Calculated properties

Formula  Symmetry  Case  Method  Remark  Result
gaseous Ge(dmae)2  -  name: bis(2-dimethylaminoethoxo)germanium  binary-encounter-Bethe (BEB) theory on Hartree-Fock orbitals with an ωB97M-V threshold  not checked against measurements  electron energy at the peak of the ionization cross section 78 eV
CpNiNO/N₂H₄ thermal ALD process for Ni on a Ni(111) surface  -  doses: 10 Pa for 2 s then 100 Pa for 10 s, with 5 s purges  a mean-field microkinetic model on optB88-vdW//rev-vdW-DF2 (worse than guessing on published processes)  this model missed its lab check; the model has no sink for the precursor's carbon, so any that stays limits growth; saturation is unsure, as dense layers rebuild the surface  lowest temperature of the ALD window (scanned from 50 to 400 °C) 325 °C
H-Ge(100) surface (2×1, 1 H on each dimer atom)  -  etch step (*Ge)2(*GeH)Ge• + NF3(g) → (*Ge)2(*GeH)GeF + NF2(g) (the dangling bond taking F from NF3), computational cell spanning 1.28 nm² in the surface plane  transition-state theory on r²SCAN+rVV10  this method missed its lab check on barriers; semilocal DFT tends to lower or remove radicals' barriers  log10 of the rate of crossing the barrier in s⁻¹ (from the gas at 1 Torr, per free site, 25 °C) 2.3; log10 of the rate of crossing the barrier in s⁻¹ (from the gas at 1 Torr, per free site, 250 °C) 2.7; log10 of the rate of crossing the barrier in s⁻¹ (from the gas at 1 Torr, per free site, 600 °C) 3.1; log10 of the rate constant of crossing the barrier in s⁻¹ (from the adsorbed state, 25 °C) 10.2; log10 of the rate constant of crossing the barrier in s⁻¹ (from the adsorbed state, 250 °C) 11.3
bare Cu(111) slab  -  C atom (bonded to 2 H, C and In) of intact adsorbed (3-dimethylaminopropyl)dimethylindium, surface coverage 1.14 nm⁻²  r²SCAN ΔSCF on r²SCAN+rVV10 geometries  its lab check passed, but had no case like this; partly dissociated, with a bond stretched by over 18%; at best metastable, as a reacted form is lower  core-level C 1s binding energy (from the Fermi level, calibrated to one measured line) 282.95 eV
amorphous mixed oxide of indium, gallium and zinc in the atomic proportions 4:2:3  -  In atom (bonded to 6 O; 3.73 Å from the defect) at an O vacancy holding one H (charge -1; as H on metal; the missing O was bonded to 3 In and 1 Zn; nearest metals In at 2.0 Å, In at 2.0 Å, Zn at 2.3 Å, In at 2.7 Å and Zn at 3.2 Å)  HSE06 on r²SCAN geometries  such values missed their lab check, which had only other elements; a learned potential made the glass; it may ionize in a larger cell; metals trap two of the electrons, and in HSE06 such forms are almost never as stable as charge +1  quadrupole coupling C_Q of ¹¹⁵In -217 MHz
amorphous In-Ga-Zn oxide (In:Ga:Zn = 1:3:2)  -  Ga atom (neighbours O at 1.82, 1.86 and 1.93 Å; H at 1.55 Å; nearest metal Ga at 3.20 Å; 1.55 Å from the defect) at an O vacancy with one H 3.9 Å away (charge -1; as H on metal; the missing O was bonded to 2 Ga and 1 Zn; the metals nearest to the vacant site are Zn at 1.2 Å, Ga at 1.8 Å, Ga at 2.2 Å, Zn at 3.1 Å and Zn at 3.6 Å)  LAK on r²SCAN geometries  such values missed their lab check; a learned potential made the glass; metals trap two of the electrons, and in HSE06 such forms are almost never as stable as charge +1; includes a lasting rearrangement of the glass; the sign means little, as η is near 1  quadrupole coupling C_Q of ⁷¹Ga -28.5 MHz; field-gradient asymmetry η 0.90
nitrogen vacancy with added fluorine near the interface of pseudomorphic Al₀.₂₅Ga₀.₇₅N on GaN(0001)  -  1.0 Å into the Al0.25Ga0.75N from interface 1, the Ga face, (0001), of GaN against Al0.25Ga0.75N  r2SCAN  one site in one model; shallow levels aren't counted  stable charge with the Fermi level at the VBM of GaN 2 e; stable charge with the Fermi level at the CBM of GaN 0.00 e
transfer of N(CH₃)₂ from adsorbed Al(N(CH₃)₂)F to the Al-terminated Ni₂Al₃(10-11) surface leaving adsorbed AlF  -  -  RPBE//rev-vdW-DF2  -  activation barrier from the adsorbed reactant 0.75 eV
amorphous In₂O₃ (a-In₂O₃)  -  In atom (bonded to 6 O; 3.95 Å from the defect) at an O vacancy (charge 0; the missing O was bonded to 4 In; nearest metals In at 1.9 Å, In at 2.0 Å, In at 2.4 Å, In at 2.5 Å and In at 3.6 Å)  LAK on r²SCAN geometries  such values missed their lab check, which had only other elements; a learned potential made the glass; it may ionize in a larger cell  quadrupole coupling C_Q of ¹¹⁵In -98 MHz
a free-standing (101) film of 5 cation layers cut from tetragonal (P42/nmc) HfO2  -  indexed on a 3.6 × 3.6 × 5.2 Å cell, with 3 HCl taken up on each face per 45 Å² cell  LDA on r²SCAN+rVV10 geometries  not checked against measurements; the bare film is only metastable; it may have no barrier to the lower form; only metastable  energy change from the bare film (per HCl taken up, negative if favorable) -1.515 eV
substitutional Zn on an Hf site near the amorphous HfO₂/amorphous InGaZn₄O₇ interface  -  at a depth of 1.9 Å in amorphous HfO₂ from interface 2, 8-fold coordinated by O  HSE06  one site in one model; includes a wider rearrangement of the stack; involves a charge at which the stack's own anions bond to each other; not converged with the cell's size; this method missed its lab check  transition level above valence band of amorphous InGaZn4O7 (0/-2) 1.90 eV; transition level below conduction band of amorphous InGaZn4O7 (0/-2) 0.57 eV; transition level above valence band of amorphous HfO2 (0/-2) 1.86 eV; transition level below conduction band of amorphous HfO2 (0/-2) 3.69 eV
Ru₂Si  #62  freestanding nanowire (growth direction [100], diameter 0.87 nm), wire stoichiometry Ru₁₆Si₈, 24 atoms in the 1D unit cell  RPBE on rescaled r²SCAN geometries  partly reconstructed from the ideal cut  density of states at the Fermi level 0.659 states/(eV atom)
ZrCl₄ adsorbed on graphite(0001)  -  molecular adsorption, coverage 0.77 nm⁻²  r²SCAN+rVV10  -  net Bader charge on the adsorbate -0.01 e; work function change on adsorption 0.11 eV
Mo3Si  Pm-3n  interstitial B, another low site, B next to 5 Mo and 2 Si, 1.51 Å from the nearest ideal Mo site  r2SCAN  rough, from a coarse k-mesh  relaxation volume 10.2 Å³
the gas-phase dissociation BCl2(hfac) → BCl2 + hfac  -  hfac: hexafluoroacetylacetonato  ωB97M-V//ωB97X-D3(BJ)  not checked against measurements  bond dissociation energy at 0 K 5.56 eV
amorphous mixed oxide of indium, gallium and zinc in the atomic proportions 2:1:3  -  O atom (bonded to 4 Zn; 3.06 Å from the defect) at an O vacancy (charge 0; the missing O was bonded to 2 In and 2 Zn; nearest metals Zn at 1.4 Å, In at 1.8 Å, Zn at 1.9 Å, In at 2.5 Å and In at 3.5 Å)  LAK on r²SCAN geometries  such values missed their lab check; a learned potential made the glass  quadrupole coupling C_Q of ¹⁷O 2.86 MHz